DFT results

We ran r²SCAN on WGeSi (I4mm) and found that its ΔE$_{f}$ is -0.06 eV per atom.
We ran r²SCAN on NbWIrCu (Pmm2, #25) and found that its ΔE$_{f}$ is -0.11 eV per atom.
When Al$_{4}$N$_{3}$P (P3m1, #156) is calculated with r²SCAN-L, the ΔE$_{f}$ is -1.12 eV per atom.
When TaZr$_{3}$C$_{2}$N$_{2}$ (P$\bar{6}$m2, #187) is calculated with PBEsol+SOC (remark: doubtful: it includes the strain energy of another functional's geometry), the ΔE$_{f}$ is -1.30 eV per atom.